First-principles data

1. cubic SiC [F-43m], Mg substituting for Si at the C core of a 30° Shockley partial, Burgers vector 1/6⟨112⟩, line along ⟨110⟩, glide plane (111), core structure: glide set, with its core atoms paired along the line, one defect per 12.3 Å of line: HSE06 on r²SCAN geometries (remark: the same calculation in r2SCAN missed its lab check in Si) defect–dislocation binding energy for q = -1, positive for attraction 1.47 eV, defect–dislocation binding energy for q = 0, positive for attraction 1.63 eV, defect–dislocation binding energy for q = -2, positive for attraction 0.92 eV
2. amorphous In-Ga-Zn oxide (In:Ga:Zn = 2:2:1), O atom (of a hydroxyl; neighbours Zn at 1.99 Å (which has 4 O), In at 2.12 Å (6 O), In at 2.55 Å (6 O); H at 0.985 Å; 0.98 Å from the defect) at interstitial H (charge +1; as a hydroxyl; nearest metals Zn at 2.5 Å, Zn at 2.7 Å, Ga at 2.8 Å, In at 2.8 Å and In at 2.9 Å), 1 eV broadening, energy scale calibrated to ZnO's measured peak: r²SCAN with a full core hole (remark: such values missed their lab check; a learned potential made the glass) O K-edge absorption onset at a cross section of 0.25 Mb 533.40 eV, O K-edge XAS centroid (528–548 eV) 539.31 eV, energy of the sole O K-edge XANES peak 538.4 eV
3. surface reaction H2O(ads) + Cl(ads) → HCl(ads) + OH(ads) on Ru(0001) bearing 5.9 preadsorbed Cl per nm², 1.02 nm² cell: RPBE//rev-vdW-DF2 ETS − EIS, with the reactants adsorbed separately as the initial state 1.29 eV, transition-state energy relative to the separately adsorbed products 0.02 eV
4. the gas-phase ligand exchange Co(tmeda)Cl2 + SiH2Cl2 → CoH(tmeda)Cl + SiHCl3, tmeda: tetramethylethylenediamine: PW6B95-D3(BJ)//ωB97X-D3(BJ) (remark: not checked against measurements) ΔH_rxn at 298 K 91.2 kJ mol⁻¹